crystal; system; functional; remark; result
thermal ALD of NiSi2 on Si-terminated NiSi2(111) from Ni(acac)2, then SiH2Cl2; doses: 10 Pa for 2 s then 100 Pa for 10 s, with 5 s purges, acac: acetylacetonate; a mean-field microkinetic model on RPBE//rev-vdW-DF2 (worse than guessing on published processes); "this model missed its lab check; the model has no sink for the precursor's carbon, so any that stays limits growth; saturation is unsure, as dense layers rebuild the surface; no growth of NiSi2; that may be false, as this functional puts deposition too far uphill"; "net GPC (Ni, 400 °C) 0.00 atoms/nm²; net GPC (Si, 400 °C) 0.00 atoms/nm²"
thermal ALD of NiSi on Ni/Si-terminated NiSi(111) from NiCp2, then SiHCl3, then H2; doses: 10 Pa for 2 s then 100 Pa for 10 s then 100 Pa for 10 s, with 5 s purges; a mean-field microkinetic model on r2SCAN+rVV10//rev-vdW-DF2 (worse than guessing on published processes); "this model missed its lab check; the model has no sink for the precursor's carbon, so any that stays limits growth; some by-products' volatility is assumed; no growth of NiSi; that may be false, as this functional puts deposition too far uphill"; "net GPC (Ni, 100 °C) 0.00 atoms/nm²; net GPC (Si, 100 °C) 0.00 atoms/nm²"
Ni2Si thermal ALD (Ni(PF3)4 → SiHCl3 → H2) on Ni-terminated delta-Ni2Si(100) (b < a < c); doses: 10 Pa for 2 s then 100 Pa for 10 s then 100 Pa for 10 s, with 5 s purges; a mean-field microkinetic model on optB88-vdW//rev-vdW-DF2 (worse than guessing on published processes); "this model missed its lab check; growth from the precursor alone may be false; unlimited, CVD-like growth from an endless supply of gas; not yet steady"; "net GPC (Ni, 100 °C) 0.72 atoms/nm²; net GPC (Si, 100 °C) 0.36 atoms/nm²"